crystal & system & method & remark & result \\
\hline
In-doped zinc-blende GaN (33.3% of cations replaced) & cell and ions relaxed to zero stress, single Ga$_{32}$In$_{16}$N$_{48}$ SQS cell & DFT-r2SCAN & not checked against measurements & ΔE vs. wurtzite (B4) 12.1 meV per formula unit \\
amorphous InGaZnO$_4$ generated with a cooling rate of 3 K/ps & Ga atom (bonded to 4 O; 3.10 Å from the defect) at an O vacancy holding one H (charge +1; as H on metal; the missing O was bonded to 1 In, 1 Ga and 2 Zn; nearest metals Zn at 1.8 Å, In at 2.2 Å, Zn at 2.3 Å, Zn at 3.0 Å and Ga at 3.1 Å) & DFT-r2SCAN & not checked against measurements; a learned potential made the glass; without the cell's charged background, about 0.2 eV higher per unit of positive charge; with the core hole its sign may differ & initial-state chemical shift of the Ga 1s binding energy from its mean in the defect-free film -0.05 eV; Ga 1s BE shift (initial state only, same atom, defective minus pristine) -0.21 eV \\
gas-phase dissociative electron attachment e⁻ + ZrCl3(OiPr) → ZrCl2(OiPr) + Cl⁻ & - & ωB97M-V//ωB97X-D3(BJ) & not checked against measurements & thermochemical reaction threshold ΔE(0 K) 1.41 eV \\
an isolated pair of neutral Lu and Bi atoms & lowest electronic state found, spin-unrestricted & scalar-relativistic CCSD(T) & unlike r2SCAN's & N↑ − N↓ at 1.4 Å separation 0.00 \\
amorphous SiO$_2$ with 4.1 OH groups per square nanometer & reaction O-H* + O-Mo(NtBu)2(NMe2)* → (O)2Mo(NtBu)2* + HNMe2 (later ligand exchange; following O-H* + Mo(NtBu)2(NMe2)2 → O-Mo(NtBu)2(NMe2)* + HNMe2; the grafted Mo is bonded to one O of the surface), lateral cell area of 1.45 nm² & r2SCAN+rVV10 & one patch of a glass that a learned potential made & ZPE contribution to the activation energy -0.01 eV \\
amorphous HfO2 on amorphous SiO2 (model 2) & O atom (bonded to 3 Hf at 2.04 to 2.22 Å; 6.1 Å into the amorphous HfO2 from the interface) in a stack & DFT-HSE06 & one small model of the interface & ground-state intrinsic atomic orbital (IAO) charge on the oxygen atom -0.78 e \\
Mo native oxide, modeled as a-MoO$_3$ with 4.1 OH/nm² & reaction OH* + aniline → NHPh* + H2O, lateral cell area 1.46 nm², under 10 Pa of gas & transition-state theory on HSE06-D3(BJ)//r2SCAN+rVV10 & r2SCAN+rVV10 missed its lab check on sticking probabilities; an upper limit; one patch of a glass that a learned potential made; with estimated vibrations & log10 of the reaction probability per surface collision at 250 °C -8.9 \\
tricarbonyl(2,3-dimethylbutadiene)ruthenium adsorbed on hydroxylated α-Al2O3(0001), with 15.3 bridging OH per nm² & adsorbed without dissociation, 0.73/nm² & RPBE-D3//r2SCAN+rVV10 & not checked against measurements & adsorbate binding energy E$_b$ (more negative = stronger binding) -0.77 eV \\
the aqueous cleavage of the Si-Si bond of SiH2(SiH3)-SiH3 (a cluster model of silicon) by HF2⁻ & 3 further explicit waters, etchant at 1 mol/L, associative path & ωB97M-V/SMD//B3LYP-D4 & this method missed its lab check & product-complex free energy at 25 °C, referenced to the free reactants -66.2 kJ mol⁻¹ \\
the gas-phase dissociative ionization e⁻ + MoCpH(CO)3 → MoCpH(CO)2 + CO⁺ + 2 e⁻ & - & ωB97M-V//ωB97X-D3(BJ) & not checked against measurements; a ground state's spin is unsure & thermochemical reaction threshold ΔE(0 K) 16.27 eV \\
amorphous Hf$_2$Si$_2$O$_5$N$_2$ network & reaction Si-N + NH3 → Si-NH2 + H-N of one molecule with one Si-N bond, minimum encountered when sampling such bonds & r2SCAN on r2SCAN+rVV10 geometries & the same calculation in r2SCAN+rVV10 missed its lab check on reaction energies; a learned potential made the glass; the search is unsure in glasses with a metal & energy change on reaction, starting from the free gas and the gas-free glass (negative when favoured) -1.17 eV \\
clean W(110) & reaction Mo(MeCp)(CO)2(NO) → Mo(MeCp)(CO)(NO)* + CO* (Mo(MeCp)(CO)2(NO) = dicarbonyl(methylcyclopentadienyl)(nitrosyl)molybdenum) at a full inhibitor layer of acetic acid (bound by AcOH → C2H3O2* + ½ H2; 7.4 per nm²), lateral cell area 1.48 nm², under 10 Pa of gas & transition-state theory on optB88-vdW//r2SCAN+rVV10 & not checked against measurements; the inhibitors move aside, over an unknown barrier; with estimated vibrations & log10 of the forward rate constant from the adsorbed state (s⁻¹) at 250 °C -10.4 \\
gaseous LaBr & - & ωB97M-V//PBE0-D3(BJ) & spin-contaminated; a ground state's spin is unsure & E(triplet) − E(singlet) 12.4 kJ mol⁻¹ \\
a free-standing (100) film of 6 cation layers cut from monoclinic (P21/c) HfO2 & with 3 H2O taken up on each face per 27 Å² cell & one-shot HSE06 on r2SCAN+rVV10 orbitals and geometries & not checked against measurements; some molecules are loosely bound and turn easily; sensitive to the arrangement of H & ionisation energy change ΔIE from the bare film (bulk band-edge reference, two-face average) -0.81 eV \\
a-InGaO (In:Ga = 2:1) & O vacancy holding one H (charge 0; as H on metal; the missing O was bonded to 2 In and 1 Ga; nearest metals Ga at 1.9 Å, In at 2.2 Å, In at 2.3 Å, In at 3.4 Å and In at 3.5 Å) & HSE06 on r2SCAN geometries & not checked against measurements; a learned potential made the glass; this form is never the stable one in HSE06 & second-moment width √M$_2$ of the full In, Ga and H ESR hyperfine envelope 569.2 mT; rms width of the whole ESR spectrum from In, Ga and H hyperfine coupling with the dominant nucleus omitted 13.0 mT; spin participation ratio (as a fraction of a cell of about 180 atoms) 0.022 \\
RP-structured Sr$_3$Ti$_2$O$_7$ & film orientation: (001), biaxial strain: +0.5%, SG: I4/mmm, axes: ideal RP cell, a ≤ b, T: 0 K, single domain, constant strain & r2SCAN+rVV10 with PBEsol's Born charges and ε∞ & this method missed its lab check & static relative permittivity ε$_r$ (lowest principal value) 26.8; middle eigenvalue of the static dielectric tensor 230; largest eigenvalue of the static dielectric tensor 237 \\